Calculated properties

At the DFT (r2SCAN) level, neutral copper on the magnesium site in Cu$_{9}$YMg$_{2}$ in No. 12 (36-site supercell, all Δμ = 0 relative to the elemental phases) shows a formation enthalpy of 0.87 eV.
According to optB88-vdW, a neutral barium vacancy (9-fold site) in AlBa$_{2}$Te$_{4}$ in No. 11 (28-site supercell, all Δμ = 0 relative to the elemental phases) (remark: doubtful: it includes the strain energy of another functional's geometry) has a formation enthalpy of 5.59 eV.
At the r²SCAN+D3(BJ) level, a neutral nitrogen interstitial defect in Rh$_{3}$W in No. 12 (Rh-rich limit, 32-atom supercell) shows a formation enthalpy of 1.09 eV.
According to hybrid DFT (HSE06), neutral aluminum on the molybdenum site (next to 9 Al and 3 Pt) in Al$_{9}$PtMo$_{2}$ in No. 146 (48-site supercell, all Δμ = 0 relative to the elemental phases) (remark: doubtful: it includes the strain energy of another functional's geometry) has a formation enthalpy of -1.12 eV.
At the BEEF-vdW level, a neutral N vacancy (site 2 of 6) in In2GaAl3N6 in Pm (24-atom cell, from the pure elements) (remark: doubtful: it includes the strain energy of another functional's geometry) shows a formation enthalpy of 2.89 eV.
According to DFT (LDA), neutral yttrium on the scandium site in GaSc$_{2}$YN in No. 123 (30-site supercell, all Δμ = 0 relative to the elemental phases) (remark: doubtful: it includes the strain energy of another functional's geometry) has a formation enthalpy of 0.17 eV.
At the DFT (r2SCAN) level, a neutral oxygen vacancy (next to 2 La and 2 Lu) in Lu$_{3}$Y$_{2}$LaO$_{9}$ in No. 8 (30-site supercell, all Δμ = 0 relative to the elemental phases) shows a formation enthalpy of 6.93 eV.
According to SOGGA11, a neutral selenium vacancy (site 1 of 5) in GaIn$_{7}$Te$_{3}$Se$_{5}$ in No. 156 (48-site supercell, all Δμ = 0 relative to the elemental phases) (remark: doubtful: it includes the strain energy of another functional's geometry) has a formation enthalpy of 1.77 eV.
At the DFT (r2SCAN) level, a neutral tungsten vacancy in Pd$_{2}$W in No. 71 (Pd-rich limit, 27-atom supercell) shows a formation enthalpy of 1.53 eV.
According to DFT (r2SCAN), a neutral nitrogen vacancy (site 1 of 3) in In$_{4}$N$_{3}$As in No. 156 (32-site supercell, all Δμ = 0 relative to the elemental phases) has a formation enthalpy of 1.55 eV.
According to DFT (LDA), neutral titanium on the indium site in InTi$_{3}$ in No. 221 (In-rich limit, 32-atom supercell) (remark: doubtful: it includes the strain energy of another functional's geometry) has a formation enthalpy of 1.33 eV.
At the DFT (r2SCAN) level, neutral aluminum on the vanadium site in Al$_{2}$MnV in No. 123 (32-site supercell, all Δμ = 0 relative to the elemental phases) (remark: doubtful) shows a formation enthalpy of 0.10 eV.
At the DFT (r2SCAN) level, neutral titanium on the tellurium site (next to 3 Hf) in a sheet of TiHf$_{2}$Te$_{6}$ (27-site supercell, all Δμ = 0 relative to the elemental phases) shows a formation enthalpy of 4.04 eV.
At the DFT (r2SCAN) level, a neutral silicon vacancy in K$_{2}$SiH$_{6}$ in No. 225 (36-site supercell, all Δμ = 0 relative to the elemental phases) shows a formation enthalpy of 2.01 eV.
At the hybrid DFT (HSE06) level, a neutral tin vacancy (site 2 of 3) in Sn$_{5}$CdTe$_{6}$ in No. 12 (36-site supercell, all Δμ = 0 relative to the elemental phases) (remark: doubtful: it includes the strain energy of another functional's geometry) shows a formation enthalpy of 0.94 eV.
At the hybrid DFT (HSE06) level, a neutral oxygen interstitial in Sn$_{3}$HfO$_{8}$ in No. 8 (36-site supercell, all Δμ = 0 relative to the elemental phases) shows a formation enthalpy of 1.59 eV.
At the DFT-PBEsol level, a neutral oxygen vacancy in BiBa$_{7}$Sb$_{2}$O$_{2}$ in No. 139 (24-site supercell, all Δμ = 0 relative to the elemental phases) shows a formation enthalpy of 6.35 eV.
According to BEEF-vdW, neutral scandium on the aluminum site in Al$_{4}$HfSc in No. 216 (48-site supercell, all Δμ = 0 relative to the elemental phases) (remark: doubtful: it includes the strain energy of another functional's geometry) has a formation enthalpy of 1.54 eV.
At the DFT (r2SCAN) level, a neutral Pd interstitial in PdAgF4 in P21/c (24-atom cell, from the pure elements) shows a formation enthalpy of 1.24 eV.
According to BEEF-vdW, a neutral carbon vacancy (next to 2 Nb, 1 Ti and 3 W) in WNb$_{2}$TiC$_{2}$ in No. 6 (24-site supercell, all Δμ = 0 relative to the elemental phases) (remark: doubtful: it includes the strain energy of another functional's geometry) has a formation enthalpy of 2.40 eV.
According to DFT (r2SCAN), a neutral Ge vacancy (5-fold site) in La2Rh4Ge3Si in P-4m2 (30-atom cell, from the pure elements) has a formation enthalpy of 3.20 eV.
At the PET-OMat-S (machine-learned potential) level, a neutral gold vacancy in Au$_{2}$Co$_{3}$Ta$_{2}$ in No. 166 (28-site supercell, all Δμ = 0 relative to the elemental phases) shows a formation enthalpy of 1.74 eV.
According to SCAN+rVV10, a neutral indium vacancy (site 6 of 7) in In$_{7}$P$_{4}$As$_{2}$Sb in No. 8 (42-site supercell, all Δμ = 0 relative to the elemental phases) (remark: doubtful: it includes the strain energy of another functional's geometry) has a formation enthalpy of 4.33 eV.
According to hybrid DFT (HSE06), a neutral Cd-on-Zn antisite in MgCd2Zn2O5 in Cm (30-atom cell, from the pure elements) (remark: doubtful: it includes the strain energy of another functional's geometry) has a formation enthalpy of 1.23 eV.
According to hybrid DFT (HSE06), a neutral O vacancy (site 3 of 4) in La5Sn2O12 in C2/m (38-atom cell, from the pure elements) (remark: doubtful: it includes the strain energy of another functional's geometry) has a formation enthalpy of -1.87 eV.
At the r²SCAN+D3(BJ)-ATM+SOC level, a neutral antimony vacancy (site 2 of 3) in Ga$_{3}$InAsSb$_{3}$ in No. 25 (32-site supercell, all Δμ = 0 relative to the elemental phases) (remark: doubtful: it includes the strain energy of another functional's geometry) shows a formation enthalpy of 2.41 eV.
At the PET-OMAD-S (machine-learned potential) level, a neutral Ag-on-Al antisite (next to 5 Ag, 6 Al and 1 Cu) in Ag3Cu2Al5 in Cm (30-atom cell, from the pure elements) shows a formation enthalpy of -0.29 eV.
According to SevenNet-0 (machine-learned potential), a neutral Mn vacancy (11-fold site) in Mn in Cmcm (24-atom cell, from the pure elements) has a formation enthalpy of 0.96 eV.
At the DFT (r2SCAN) level, a neutral indium vacancy (site 3 of 4) in In$_{3}$As$_{2}$Sb in No. 25 (24-site supercell, all Δμ = 0 relative to the elemental phases) shows a formation enthalpy of 2.97 eV.
According to DFT-PBEsol, a neutral silicon interstitial in PdPt$_{3}$Zr$_{2}$Si$_{4}$ in No. 115 (40-site supercell, all Δμ = 0 relative to the elemental phases) has a formation enthalpy of 2.95 eV.
According to DFT-PBEsol, a neutral Sr vacancy in SrMg9Y2 in R-3m (48-atom cell, from the pure elements) has a formation enthalpy of 2.21 eV.
At the hybrid DFT (HSE06) level, a neutral nitrogen vacancy (site 4 of 5) in ordered Hf$_{0.75}$Ti$_{0.25}$N in No. 12 (48-site supercell, all Δμ = 0 relative to the elemental phases) (remark: doubtful: it includes the strain energy of another functional's geometry) shows a formation enthalpy of 3.11 eV.